At the HSE06 on r2SCAN geometries level, an O atom (bonded to 3 In; to 4 In without the defect; 2.70 Å from the defect) at an O vacancy holding two H (charge +2; as one H on metal and a hydroxyl; the missing O was bonded to 2 In and 1 Zn; nearest metals Zn at 1.9 Å, In at 2.3 Å, In at 2.5 Å, Zn at 2.7 Å and In at 3.4 Å) in amorphous In-Zn oxide (In:Zn = 5:1) (remark: such values missed their lab check; a learned potential made the glass) shows a ¹⁷O quadrupole coupling C_Q (eQV_zz/h) of 5.97 MHz.
At the DFT-PBEsol level, a supported 2-atom Sb cluster on hydroxylated m-HfO₂(1̄11) bearing 2.3 terminal and 2.3 bridging OH groups per square nanometre (lowest form found, unreacted with the surface) (remark: the same calculation in r2SCAN+rVV10 missed its lab check) shows an energy per atom to break the cluster up completely into isolated adatoms on the surface of 1.26 eV, a binding energy of one atom to the rest of the adsorbed cluster, relative to an isolated adatom (positive if bound) of 2.51 eV and a per-atom atomization energy of the supported cluster, to free atoms and the bare surface of 2.16 eV.
According to r2SCAN molecular dynamics, the recoil ejection of Mo from the surface of pristine Mo(100) (kick along the outward normal to the Mo atom, which has 9 Mo-Mo bonds to the surface and is outermost, 0.79 nm² cell at 0 K, one trajectory after a recoil of 6.766 eV) has a kinetic energy of Mo along the surface normal at t = 167.36 fs of 0.66 eV, a kinetic energy of Mo along the surface normal at t = 209.36 fs of 0.46 eV and a kinetic energy of Mo along the surface normal at t = 269.36 fs of 0.32 eV.
At the r2SCAN+rVV10//rev-vdW-DF2 level, the surface reaction SiHCl₃(ads) → SiCl₃(ads) + H(ads) on Ni/Si-terminated NiSi(111) initially covered with 6.9 Cl adatoms per nm² (1.16 nm² cell) (remark: the same calculation in rev-vdW-DF2 missed its lab check on clean surfaces' barriers; the barrier may be too high, as the path starts above the reactants' lowest state; the layer rearranges into a higher form than its reference, and a lower one may exist) shows an Ea from the adsorbed reactant of 1.11 eV and an energy of the activated complex relative to the reactant in the gas phase of 0.71 eV.
According to r2SCAN with semicore states, an O atom (bonded to 3 In and 1 Zn at 1.99 to 2.31 Å) in indium zinc oxide (amorphous, 2 In per 1 Zn) (defect-free, quenched sample 8) (remark: such values missed their lab check; a learned potential made the glass; the sign means little, as η is near 1) has a ¹⁷O quadrupole coupling C_Q (eQV_zz/h) of 2.53 MHz.
According to DFT (r2SCAN), Cd on Ga's site next to a vacancy of Ga in wurtzite GaN (P63mc) (net spin 0 μB at charge 0 and 1 μB at charge -1, in a metastable form at charge -1) (remark: the same atoms are lower as another defect; a lower electronic state was found; such energies were too low in their lab check) has a vertical emission energy for radiative electron capture at charge state 0 of 0.24 eV, a vertical electron photoionization energy of the defect in charge state -1 of 1.88 eV, a vertical photoluminescence energy for hole capture at charge -1 of 0.49 eV and a vertical absorption energy for exciting a valence band electron to the defect at charge 0 of 2.12 eV.
At the DFT (r2SCAN) level, the As vacancy paired with a substitutional Zn impurity at the Ga site in CuAu-type GaInAs₂ (In and Ga in alternate (001) planes (the real alloy is mostly random), charge +2) shows an average Bader charge of 4 As atoms 4.4 Å from the defect center of -0.68 e, an average Bader charge of 2 In atoms 5.0 Å from the defect center of 0.70 e, a Bader partial charge q on one gallium atom lying 5.0 Å from the defect center of 0.68 e and an average Bader charge of 2 As atoms 5.7 Å from the defect center of -0.68 e.
According to a mean-field microkinetic model on rev-vdW-DF2 (worse than guessing on published processes), thermal ALD of TiSi₂ films on a (021)-oriented, Si-terminated C49-TiSi₂ substrate (axes a < c < b) by successive exposures to Ti(CH₃)Cl₃ and Si₂H₆ (doses: 10 Pa for 2 s then 100 Pa for 10 s, with 5 s purges) (remark: this model missed its lab check; the model has no sink for the precursor's carbon, so any that stays limits growth; no growth of TiSi2, with solid C favoured; that may be false, as this functional puts deposition too far uphill) has a net number of Si atoms deposited per unit area per cycle at 100 °C of 0.00 atoms/nm², a net number of Ti atoms deposited per unit area per cycle at 100 °C of 0.00 atoms/nm², a net number of Si atoms deposited per unit area per cycle at 200 °C of 0.00 atoms/nm², a net number of Ti atoms deposited per unit area per cycle at 200 °C of 0.00 atoms/nm², a net number of Si atoms deposited per unit area per cycle at 300 °C of 0.00 atoms/nm² and a net number of Ti atoms deposited per unit area per cycle at 300 °C of 0.00 atoms/nm².
According to PBEsol on HSE06 geometries, a substitutional Ti impurity at the Y site in cubic yttrium sesquioxide (charge 0, spin 1/2, on the Y site with 6 O at a mean 2.28 Å, about S6 symmetry, nucleus: Y with 6 O at 2.25 to 2.32 Å, 3.46 Å from the atom with the most spin, mean of 6 alike) has a N↑ − N↓ in the atom's Voronoi cell of 0.002 electrons.
According to r2SCAN+rVV10, polar orthorhombic (Pca21) HfO₂ with Ti on 6.25% of the cation sites ((001) film at +1% biaxial strain, one quasi-random Hf30Ti2O64 cell, uniform polarization reversal with oxygen crossing the cation planes, through Pbcm) has a VTS per cation of 32.36 Å3 and a computed Eg (at the transition state) of 3.38 eV.
At the PBE0-D3(BJ) on r2SCAN+rVV10 geometries level, the reaction Si-CH3 + HBr → Si-Br + CH4 of one molecule with one Si-CH3 bond in non-crystalline SiC hydrogenated to 42 at.% H (cell formula Si₄₀C₄₄H₆₀) (at one 1.88 Å bond picked for a low transition state, with the attacked Si bonded to 4 C, and the leaving C to 3 H and 1 Si at angles of 106°, 108° and 120° to the bond) (remark: not checked against measurements; the glass is a bond-switching model) shows a pre-reactive complex energy relative to the separated reactants (free molecule and empty glass) of 0.39 eV.
At the PBEsol on rescaled r2SCAN geometries level, Cl trapped at a vacancy of Ni in Ni2Al3 (P-3m1) (Cl next to 4 Al) (remark: not checked against measurements; the lowest interstitial has a host atom off its site, which may take a high barrier to reach; in the undisturbed crystal it would dissolve less, bind to vacancies much more strongly and perhaps move faster) shows an Eb of interstitial Cl to the vacancy (no ZPE, Eb > 0 for attraction) of 1.31 eV and a vacancy trap binding energy for the chlorine interstitial (attraction positive, r2SCAN ZPVE included) of 1.31 eV.
According to DFT (r2SCAN), C on O's site next to Si on Zr's site in monoclinic ZrO2 (P21/c) (charge +3, at a 3-fold site of O, C1 symmetry, local vibrational mode: the 3rd highest of 3) (remark: may lie within the host's longitudinal optical band) has a mode kinetic energy fraction on the defect Si of 0.29, a fraction of the mode's kinetic energy on one O atom 1.71 Å from the defect Si atom of 0.23, a fraction of the mode's kinetic energy on one O atom 1.38 Å from the defect C atom of 0.08, a mode kinetic energy fraction on the defect C of 0.07 and a fraction of the mode's kinetic energy on one O atom 1.33 Å from the defect C atom of 0.07.
At the r2SCAN molecular dynamics level, the recoil ejection of I from the surface of initially bare Cu(111), then modified (added I: 1.5 per nm²) (kick along the outward normal to the I atom, which has 3 I-Cu bonds to the surface and is outermost, 0.66 nm² cell at 0 K, one trajectory after a recoil of 3.231 eV) shows a height of the I atom above its initial position at 24.49 fs of 0.53 Å, a height of the I atom above its initial position at 53.04 fs of 1.06 Å, a height of the I atom above its initial position at 87.46 fs of 1.58 Å, a height of the I atom above its initial position at 123.33 fs of 2.01 Å and a height of the I atom above its initial position at 177.14 fs of 2.52 Å.
At the optB86b-vdW on r2SCAN geometries level, a substitutional Cd impurity at the Si site in ruthenium monosilicide (Pm3̄m, cubic) (rich limits set by the pure elements or spontaneous vacancies, ignoring other compounds) (remark: not checked against measurements; may not be converged with the cell's size) shows a dissolution energy of Cd from bulk Cd (Ru-rich) of 1.37 eV and a dissolution energy of Cd from bulk Cd (Si-rich) of 1.97 eV.
According to DFT (r2SCAN), substitutionally Mo-doped MgZnO₂ (Pmc21), Mo_Mg on 3.12% of the Mg sites, 6.6×10²⁰ cm⁻³ (ordered alloy, periodic array of neutral dopants, at the undoped r2SCAN lattice, site symmetry 1, no spin-orbit coupling) (remark: the same calculation in HSE06 missed its lab check; another form is close in energy, and other methods may prefer it) has a computed Eg(doped) − Eg(undoped), taken between host-like band edges of -0.087 eV.
At the r2SCAN+rVV10 level, the reaction Ge-S + H2 → Ge-H + H-S of one molecule with one Ge-S bond in amorphous GeS2 (at one 2.14 Å bond picked for a low product, with the attacked Ge bonded to 3 S, and the leaving S to 2 Ge at an angle of 104° to the bond) (remark: barely checked against measurements; a learned potential made the glass; probably about 0.2 eV too low, to judge by coupled cluster on molecules; the attacked bond doesn't fully break) shows a TS energy (relative to the isolated molecule and bare glass) of 1.14 eV and a reaction barrier measured from the molecule's most stable state beside the bond of 1.23 eV.
At the DFT (r2SCAN) level, an O atom (bonded to 1 Ga and 2 Zn; 3.19 Å from the defect) at an O vacancy holding one H (charge -1; as H on metal; the missing O was bonded to 2 Ga and 1 Zn; nearest metals Ga at 1.8 Å, Ga at 1.9 Å, Ga at 3.1 Å, Ga at 3.1 Å and Zn at 3.3 Å) in gallium zinc oxide (amorphous, 2 Ga per 1 Zn) (remark: not checked against measurements; a learned potential made the glass; metals trap two of the electrons; without the cell's charged background, about 0.2 eV higher per unit of positive charge; with the core hole its sign may differ) shows an O 1s binding energy shift in the initial-state approximation, relative to the O mean in the pristine film of -0.70 eV and an initial-state oxygen 1s core-electron binding energy minus that of the same atom without the defect of 0.27 eV.
At the hybrid DFT (HSE06) level, Pd on Hf's site in HfZrO4 (P21) (an ordered alloy) shows a nearest-neighbor Pd-O distance (charge state -1) of 2.02 Å, an off-center distance of the Pd dopant, charge state -1 of 0.29 Å, a nearest-neighbor Pd-O distance (charge state -2) of 2.01 Å, an off-center distance of the Pd dopant, charge state -2 of 0.30 Å, a nearest-neighbor Pd-O distance (charge state -3) of 2.12 Å and an off-center distance of the Pd dopant, charge state -3 of 0.42 Å.
At the rev-vdW-DF2 level, AlH(CH₃)₂(ads) on θ-CuAl₂(001) (Al-term., 6.8 I/nm² preadsorbed) (1.46 nm² cell) (remark: this method missed its lab check on clean surfaces; the surface itself rearranges; an adsorbed state may be short-lived) shows an E_ads (negative if bound) of -1.11 eV.
At the r2SCAN+rVV10 level, the band of the Al-O stretch of O bonded to Al and Hf (mixed with the Hf-O stretch of OH bonded to Hf; one mode per cell) at the reacting site after the step Hf-O-H* + AlMe3 → Hf-O-AlMe2* + CH4 (earlier: HfCl4 binds at O-H and loses Cl as HCl, then H2O replaces the grafted group's Cl with OH, releasing HCl (three times)) on SiO₂(101) (α-cristobalite, 4.9 single silanols/nm²) (1.6 nm² cell) (remark: not checked against measurements; the product may have lower forms; less sure, as it couples to atoms that were held) shows an IIR per cell (E ⊥ surface) of 0.7 km/mol.
According to RPBE, B diffusion along the (11-21)[1-100] symmetric tilt grain boundary in hcp Ru (remark: the same calculation in r2SCAN missed its lab check) has a segregation energy from the Ru lattice interior, most stable bulk site as reference (negative = stable segregation) of -0.32 eV.
At the PBEsol on HSE06 geometries level, a substitutional Si impurity at the Al site paired with a substitutional Si impurity at the Al site in theta-aluminum(III) oxide (charge -1, spin 1/2, on the Al site with 4 O at a mean 1.77 Å and the Al site with 6 O at a mean 1.93 Å, about Cs symmetry, nucleus: Al with 6 O at 1.82 to 2.05 Å, 4.78 Å from the atom with the most spin) (remark: this charge is never the stable one) shows a ²⁷Al CQ of 4.92 MHz and a N↑ − N↓ in the atom's Voronoi cell of 0.009 electrons.
According to transition-state theory on r2SCAN+rVV10 with RPBE's prefactor, a single Sn adatom at a close-packed step of Ni(100) (remark: this method missed its lab check on barriers) has a per-path rate constant for hopping along the foot of the step at 25 °C of 630000 s⁻¹, a per-path rate constant for hopping along the foot of the step at 100 °C of 1.3e+07 s⁻¹, a per-path rate constant for hopping along the foot of the step at 250 °C of 4e+08 s⁻¹ and a per-path rate constant for hopping along the foot of the step at 400 °C of 2.7e+09 s⁻¹.
At the ωB97X-D3(BJ) level, the gas-phase ligand exchange Ru(CH₂CHCH₂)₂(cod) + Al(CH₃)₃ ⟶ Ru(CH₂CHCH₂)(CH₃)(cod) + Al(CH₂CHCH₂)(CH₃)₂ (cod: 1,5-cyclooctadiene) shows a length of the first reactant's ruthenium–carbon bond undergoing reaction of 2.17 Å, a Ru–C Mayer bond order in the first reactant (reacting bond) of 1.85, a q_Hirshfeld(Ru) in the first reactant of 0.40 e, a R_Al–C (reacting bond in reactant 2) of 1.96 Å, a Mayer bond index for the Al-C bond that reacts in the second reactant of 1.05 and a Hirshfeld charge on Al in the second reactant of 0.59 e.
At the r2SCAN+rVV10 level, the etch step (*Ge)(*Si)GeCl2 + Cl(g) → (*Si)GeCl3 + *Ge• (Cl• breaking the Ge-Ge back bond; once the site has reacted with 1 Cl2) on Si₀.₅Ge₀.₅(100)-(2×1) with one Cl per dimer atom (at a site where one Ge atom starts bonded to Cl at 2.18, Cl at 2.27, Si at 2.44, Ge at 2.53 Å, 1.22 nm² cell) (remark: this method missed its lab check on barriers; includes the strain of a crowded layer; one random arrangement of the alloy; semilocal DFT tends to lower or remove radicals' barriers; the saddle may be that of another motion; without the halogen atom's spin-orbit coupling) shows a transition-state energy relative to the separated reactants of -0.31 eV.
At the r2SCAN + T-matrix and Boltzmann transport level, a substitutional W impurity at the In site in zinc blende indium monophosphide (neutral, 1 unpaired electron, 1e20 defects/cm³) (remark: this method missed its lab check; leaves out scattering by the defect's spin or reorientation; sensitive to a small gap between the defect's levels) shows a lattice thermal conductivity (T = 300 K, boundary mean free path Λb = 20 nm) of 3.87 W/(m K), a lattice thermal conductivity (T = 300 K, boundary mean free path Λb = 100 nm) of 8.83 W/(m K) and a lattice thermal conductivity (T = 300 K, boundary mean free path Λb = 1000 nm) of 18.7 W/(m K).
At the LAK with a full core hole on r2SCAN geometries level, an O atom (neighbours Ga at 1.84 Å (which has 4 O), Ga at 1.88 Å (4 O), Zn at 2.00 Å (5 O)) in amorphous InGaZnO_x (In/Ga/Zn molar ratio 3/2/1) (defect-free, quenched sample 8, 1 eV broadening, energy scale calibrated to ZnO's measured peak) (remark: not checked against measurements; a learned potential made the glass) shows an O K-edge absorption intensity at the top of peak 1 of 3 (as a cross section) of 1.01 Mb, a σ_abs at O K-edge peak 2 of 3 of 1.02 Mb and a σ_abs at the 3rd of 3 O K-edge peaks of 0.37 Mb.
According to DFT (r2SCAN), Ag-segregated Ru(0001)/3C-SiC(111) coincidence interface, Si-terminated (one solute atom per 0.76 nm², matched at 4:3 surface cells, rotated by 30°, SiC strained by 1.4% and 1.4%) (remark: not checked against measurements; an idealized interface, with no sites tried inside the SiC; includes a transfer of charge that parted faces wouldn't have) has a free-surface segregation energy, solute on the SiC fracture surface, referenced to a substitutional site in bulk ruthenium (negative if bound) of -1.87 eV.
At the DD-PBE0 on HSE06 geometries level, Sc on Hf's site in HfSiO4 (I41/amd) (charge +1, spin 1, about C1 symmetry, nucleus: O with 1 Si at 1.71 Å, 1 Sc at 2.29 Å and 1 Hf at 2.40 Å, with the most spin) (remark: a lower, rearranged state exists) shows a ¹⁷O A_iso of -24.5 MHz, a ¹⁷O anisotropic HFCC A_aniso (A∥ = A_iso + 2A_aniso) of -61.5 MHz, a CQ(¹⁷O) of -13.5 MHz and a N↑ − N↓ in the atom's Voronoi cell of 0.813 electrons.
At the ωB97M(2) with measured sublimation enthalpies level, the reaction Ir(CH2CHCH2)(CO)3(g) + 1/4 O2(g) → Ir(s) + CH2CCH2(g) + 3 CO(g) + 1/2 H2O(g) (remark: the same calculation in ωB97M-V missed its lab check) shows a ΔH(298 K) of reaction of 1.99 eV.
At the HSE06 (relaxed in HSE06) level, an O vacancy holding one H in amorphous In-Ti oxide (In:Ti = 5:1) (mean over sites) (remark: a learned potential made the glass; not checked against measurements; the RPA puts such levels lower in energy; single trapped electrons weren't searched, and may be lower in hybrids; some of its traps are shallow in r2SCAN, and may ionise in a larger cell; leaves out sites that trap nothing; at some sites another trap is over 1 eV lower) shows an Ec − ε(+1/−1) of -0.72 eV and an EC − ε(+1/-1) after any downhill hop in each charge state of -0.82 eV.